When the junction between InP and ZnSe₀.₄₃₇₅Te₀.₅₆₂₅ (substrate: InP(110)) is calculated with HSE06+SOC (remark: this method failed a lab check: barrier for electrons), the conduction band step from InP to ZnSe₀.₄₃₇₅Te₀.₅₆₂₅ is 0.612 eV. We ran HSE06+SOC on the junction between In₀.₉₃₇₅Al₀.₀₆₂₅P and In₀.₈₁₂₅Ga₀.₁₈₇₅P (substrate: InP(001)) and found that its conduction band step from In₀.₉₃₇₅Al₀.₀₆₂₅P to In₀.₈₁₂₅Ga₀.₁₈₇₅P is -0.023 eV, its valence band step from In₀.₈₁₂₅Ga₀.₁₈₇₅P to In₀.₉₃₇₅Al₀.₀₆₂₅P is -0.092 eV, its calculated energy gap of In₀.₉₃₇₅Al₀.₀₆₂₅P is 1.483 eV and its calculated energy gap of In₀.₈₁₂₅Ga₀.₁₈₇₅P is 1.368 eV. We ran HSE06+SOC on the junction between Al₀.₄₃₇₅Ga₀.₅₆₂₅N and In₀.₁₈₇₅Ga₀.₈₁₂₅N (substrate: GaN(10−10)) and found that its conduction band step from Al₀.₄₃₇₅Ga₀.₅₆₂₅N to In₀.₁₈₇₅Ga₀.₈₁₂₅N is -0.915 eV, its calculated energy gap of Al₀.₄₃₇₅Ga₀.₅₆₂₅N is 3.911 eV and its calculated energy gap of In₀.₁₈₇₅Ga₀.₈₁₂₅N is 2.484 eV. When MgSe/Cd0.75Mg0.25S on InP(001) is calculated with HSE06+SOC, the conduction band step from MgSe to Cd₀.₇₅Mg₀.₂₅S is -0.937 eV, the valence band step from Cd₀.₇₅Mg₀.₂₅S to MgSe is -0.050 eV, the calculated energy gap of MgSe is 3.524 eV and the calculated energy gap of Cd₀.₇₅Mg₀.₂₅S is 2.536 eV. We ran HSE06+SOC on Si0.75Ge0.1875Sn0.0625/Si on Si0.75Ge0.25(001) and found that its conduction band step from Si₀.₇₅Ge₀.₁₈₇₅Sn₀.₀₆₂₅ to Si is -0.203 eV, its valence band step from Si to Si₀.₇₅Ge₀.₁₈₇₅Sn₀.₀₆₂₅ is 0.289 eV, its calculated energy gap of Si₀.₇₅Ge₀.₁₈₇₅Sn₀.₀₆₂₅ is 0.875 eV and its calculated energy gap of Si is 0.961 eV. When the junction between Al₀.₈₇₅Ga₀.₁₂₅Sb and Al₀.₆₂₅Ga₀.₃₇₅Sb (substrate: Al₀.₆₂₅Ga₀.₃₇₅Sb(001)) is calculated with HSE06+SOC, the conduction band step from Al₀.₈₇₅Ga₀.₁₂₅Sb to Al₀.₆₂₅Ga₀.₃₇₅Sb is -0.027 eV, the valence band step from Al₀.₆₂₅Ga₀.₃₇₅Sb to Al₀.₈₇₅Ga₀.₁₂₅Sb is -0.111 eV, the calculated energy gap of Al₀.₈₇₅Ga₀.₁₂₅Sb is 1.448 eV and the calculated energy gap of Al₀.₆₂₅Ga₀.₃₇₅Sb is 1.310 eV. We ran HSE06+SOC on the junction between In₀.₃₁₂₅Al₀.₅₆₂₅Ga₀.₁₂₅As and In₀.₆₂₅Ga₀.₃₇₅As₀.₈₇₅P₀.₁₂₅ (substrate: AlAs₀.₆₈₇₅Sb₀.₃₁₂₅(001)) and found that its conduction band step from In₀.₃₁₂₅Al₀.₅₆₂₅Ga₀.₁₂₅As to In₀.₆₂₅Ga₀.₃₇₅As₀.₈₇₅P₀.₁₂₅ is -0.643 eV, its valence band step from In₀.₆₂₅Ga₀.₃₇₅As₀.₈₇₅P₀.₁₂₅ to In₀.₃₁₂₅Al₀.₅₆₂₅Ga₀.₁₂₅As is -0.283 eV, its calculated energy gap of In₀.₃₁₂₅Al₀.₅₆₂₅Ga₀.₁₂₅As is 1.607 eV and its calculated energy gap of In₀.₆₂₅Ga₀.₃₇₅As₀.₈₇₅P₀.₁₂₅ is 0.681 eV. We ran HSE06+SOC on the junction between InAs₀.₆₈₇₅P₀.₃₁₂₅ and In₀.₉₃₇₅Ga₀.₀₆₂₅As (substrate: InAs₀.₆₈₇₅P₀.₃₁₂₅(110)) and found that its conduction band step from InAs₀.₆₈₇₅P₀.₃₁₂₅ to In₀.₉₃₇₅Ga₀.₀₆₂₅As is -0.120 eV, its valence band step from In₀.₉₃₇₅Ga₀.₀₆₂₅As to InAs₀.₆₈₇₅P₀.₃₁₂₅ is -0.147 eV, its calculated energy gap of InAs₀.₆₈₇₅P₀.₃₁₂₅ is 0.606 eV and its calculated energy gap of In₀.₉₃₇₅Ga₀.₀₆₂₅As is 0.339 eV.